Simulation summary

We ran DFT (r2SCAN) on one boron and one zinc atom with their lattice sites swapped in Zn4B6O12Se (I-43m) (charge: 0) (remark: ends as another defect, in which an exchanged atom lies far from the site that it was given) and found that its close anti-site pair energy is 3.12 eV. We ran DFT (r2SCAN) on one aluminum and one indium atom with their lattice sites swapped in In3AlP4 (P-43m) (charge: 0) and found that its close anti-site pair energy is -0.02 eV. We ran DFT (r2SCAN) on one aluminum and one zirconium atom with their lattice sites swapped in AlZr3N2 (P63/mmc) (charge: 0) and found that its close anti-site pair energy is 2.55 eV. When one copper and one gallium atom with their lattice sites swapped in chalcopyrite copper gallium diselenide (charge: 0) is calculated with DFT (r2SCAN), the close anti-site pair energy is 1.01 eV. We ran DFT (r2SCAN) on one carbon and one silicon atom with their lattice sites swapped in 8H-silicon carbide (charge: 0) and found that its close anti-site pair energy is 6.01 eV. When one lanthanum and one nickel atom with their lattice sites swapped in La3Ni (Pnma) (charge: 0) is calculated with DFT (r2SCAN), the close anti-site pair energy is 2.96 eV. We ran DFT (r2SCAN) on one magnesium and one molybdenum atom with their lattice sites swapped in magnesium dimolybdate (P21/c) (charge: 0) and found that its close anti-site pair energy is 4.91 eV. When one cadmium and one indium atom with their lattice sites swapped in CdInAsS (R3m) (charge: 0) is calculated with r²SCAN+rVV10, the close anti-site pair energy is 0.66 eV. We ran DFT (r2SCAN) on one barium and one niobium atom with their lattice sites swapped in BaNb8O14 (Pbam) (charge: 0) (remark: ends as another defect, in which an exchanged atom lies far from the site that it was given) and found that its close anti-site pair energy is 6.28 eV. We ran DFT (r2SCAN) on Sn and Ti on each other's sites in TiSnO4 (Cmmm) (charge: 0) and found that its close anti-site pair energy is 0.25 eV. We ran DFT (r2SCAN) on one iridium and one silicon atom with their lattice sites swapped in NdIr2Si2 (I4/mmm) (charge: 0) and found that its close anti-site pair energy is 3.37 eV. We ran DFT (r2SCAN) on one barium and one strontium atom with their lattice sites swapped in Ba3Sr4O7 (Immm) (charge: 0) and found that its close anti-site pair energy is -0.24 eV. We ran DFT (r2SCAN) on one bismuth and one indium atom with their lattice sites swapped in orthorhombic perovskite bismuth indate (Pna21) (charge: 0) and found that its close anti-site pair energy is 1.35 eV. When one hydrogen and one oxygen atom with their lattice sites swapped in epsilon-zinc hydroxide (charge: 0) is calculated with DFT (r2SCAN) (remark: ends as another defect, in which an exchanged atom lies far from the site that it was given), the close anti-site pair energy is 4.91 eV. When one aluminum and one molybdenum atom with their lattice sites swapped in AlMoO(PO4)2 (P4/ncc) (charge: 0) is calculated with r²SCAN+U, the close anti-site pair energy is 4.05 eV. We ran DFT (r2SCAN) on one tantalum and one yttrium atom with their lattice sites swapped in M-yttrium tantalate (C2/c) (charge: 0) and found that its close anti-site pair energy is 2.54 eV. We ran r²SCAN+rVV10 on one palladium and one antimony atom with their lattice sites swapped in LaPdSb2 (P4/nmm) (charge: 0) and found that its close anti-site pair energy is 1.95 eV. We ran DFT (r2SCAN) on Al and Mg on each other's sites in MgNiAl4 (Pmma) (charge: 0) and found that its close anti-site pair energy is 0.76 eV. We ran DFT (r2SCAN) on Mg and Pd on each other's sites in MgPd5P (P4/mmm) (charge: 0) and found that its close anti-site pair energy is 1.55 eV. When one carbon and one sulfur atom with their lattice sites swapped in 1T-tantalum carbosulfide (P-3m1) (charge: 0) is calculated with r²SCAN+rVV10, the close anti-site pair energy is 4.48 eV. We ran DFT (r2SCAN) on one iron and one gallium atom with their lattice sites swapped in Fe5Ga (Cmmm) (charge: 0) and found that its close anti-site pair energy is -0.06 eV. When Al and Hf on each other's sites in C14 HfAl2 (P63/mmc) (charge: 0) is calculated with DFT (r2SCAN), the close anti-site pair energy is 2.81 eV. We ran DFT (r2SCAN) on one barium and one molybdenum atom with their lattice sites swapped in BaMo3Se3 (P63/m) (charge: 0) (remark: ends as another defect, in which an exchanged atom lies far from the site that it was given) and found that its close anti-site pair energy is 7.47 eV. We ran DFT (r2SCAN) on one barium and one strontium atom with their lattice sites swapped in BaSr3Ti4O12 (P4/mmm) (charge: 0) and found that its close anti-site pair energy is 0.09 eV.